Calculated properties

formula	method	computed energy band gap [eV]
gahnite (zinc aluminate)	DD-r²SCANH with spin-orbit coupling	7.75